Simulation summary

Compound, Space group, Case, Method, Remark, Result
gas-phase dissociation GaCl2(NHtBu) → GaCl(NHtBu) + Cl, -, -, PBE0-D3(BJ)//ωB97X-D3(BJ), not checked against measurements, bond dissociation energy (BDE) at 0 K 4.27 eV
one Au atom on free-standing pristine monolayer InSe, -, -, RPBE on r2SCAN+rVV10 geometries, not checked against measurements; may not be converged; a trap on the path costs more to leave, out-of-plane migration barrier through the layer from the landing site 0.78 eV
O-vacancy defect in low-density a-InGaZnO4 (5.24 g cm⁻³), -, "EF at CBM, ½O2 as reference state, 168-atom structure no. 6", HSE06 (relaxed in HSE06), a learned potential made the glass; not checked against measurements; corrected for the glass's own relaxation, "E_f + Em (lowest formation energy, long-range migration barrier), q = +2 4.65 eV"
β-Si3N4(0001) with surface group densities of 6.0 nm⁻² (OH) and 6.0 nm⁻² (NH), -, "reaction O-H* + RuCpEt(CO)2 → O-Ru(C5H5)(CO)2* + C2H6 (RuCpEt(CO)2 = dicarbonyl(cyclopentadienyl)(ethyl)ruthenium), 1.50 nm² surface unit cell, gas-phase pressure of 10 Pa", transition-state theory on HSE06-D3(BJ)//r2SCAN+rVV10, r2SCAN+rVV10 missed its lab check on sticking probabilities; the slab has a lower form, "log10 of the net rate per site in s⁻¹ at 150 °C, ignoring competing reactions -8.4; log10 of the net rate per site in s⁻¹ at 250 °C, ignoring competing reactions -7.1; log10 of the net rate per site in s⁻¹ at 350 °C, ignoring competing reactions -6.1; log10 of the net rate per site in s⁻¹ at 450 °C, ignoring competing reactions -5.4"
bare W(110), -, "bis(ethylcyclopentadienyl)ruthenium adsorbed on a full inhibitor layer of bis(dimethylamino)dimethylsilane (bound by SiMe2(NMe2)2 → SiC4H12N* + C2H6N*; 1.3 per nm²), less one molecule per cell,, 1.48 nm² cell", transition-state theory on r2SCAN+rVV10, not checked against measurements; with estimated vibrations, activation energy for molecular desorption from the Arrhenius equation at 250 °C 3.51 eV; log10(A_des / s⁻¹) for molecular desorption at 250 °C 18.7; log10 of the molecular desorption rate constant in s⁻¹ at 150 °C -23.2; log10 of the molecular desorption rate constant in s⁻¹ at 250 °C -15.1; log10 of the molecular desorption rate constant in s⁻¹ at 350 °C -9.7
an extra C atom in amorphous Ru50Ta50, -, "in one cell, at the most stable site, with nearby atoms Ru 2.10, Ta 2.14, Ta 2.15, Ru 2.17, Ta 2.17, Ta 2.21 Å away, without zero-point energy", RPBE on rescaled r2SCAN geometries, not checked against measurements; a learned potential made the glass, "solution energy at the most stable site (per atom, from diamond) -0.90 eV"
HCl(ads) on Rh(111), -, -, detailed balance with unit sticking on r2SCAN+rVV10//rev-vdW-DF2, the same calculation in rev-vdW-DF2 missed its lab check on binding energies; the slab's lower magnetic state isn't used, log10(k_des/s⁻¹) at 200 °C 9.4; log10(k_des/s⁻¹) at 300 °C 10.0; log10(k_des/s⁻¹) at 400 °C 10.5
N(CH3)2 adspecies on the Si termination of TaSi2(10-12), -, -, r2SCAN+rVV10//rev-vdW-DF2, the same calculation in rev-vdW-DF2 missed its lab check, "E_form (ref. CH4(g), NH3(g), H2(g)) 0.73 eV"
bare AlN(10-10), -, "band of the Mo-O stretch of O bonded to Mo (one mode per cell) at the reacting site after the step MoO2Cl2 → MoO2Cl* + Cl*, 0.9 nm² cell", r2SCAN+rVV10, not checked against measurements; the product may have lower forms, "integrated IR absorption intensity per cell, polarised along the surface normal 0.9 km/mol"
dissociation of adsorbed MoO2(NH) into adsorbed MoO2N and H on Mo/N-terminated β-Mo2N(001), -, -, rev-vdW-DF2, -, "r(N···H) of the scissile bond in the transition structure 1.44 Å; TS imaginary mode frequency with a frozen slab (absolute value) 1300 cm-1; net Bader charge of the adsorbate at the transition state -1.51 e; ZPE correction to Ea,fwd -0.18 eV"
nickel monosilicide, Pnma, "P randomly substituted for Si, concentration 12% on the silicon sublattice, 6.2 per 100 sites overall", r2SCAN on PBEsol geometries, -, estimated relative weight of Ni states in the Fermi-level PDOS 80 %; estimated relative weight of Si states in the Fermi-level PDOS 16 %; estimated relative weight of P states in the Fermi-level PDOS 4 %
titanium disilicide, Fddd, "C54 structure, axes b < a < c, in biaxial tension in (100), equal strains in the plane, free along its normal", DFT (PBEsol), -, mean in-plane Cauchy stress at a biaxial strain of 0.8% 3.56 GPa; mean in-plane Cauchy stress at a biaxial strain of 2% 8.35 GPa; mean in-plane Cauchy stress at a biaxial strain of 4% 14.9 GPa; mean in-plane Cauchy stress at a biaxial strain of 6% 20.0 GPa; mean in-plane Cauchy stress at a biaxial strain of 8% 23.7 GPa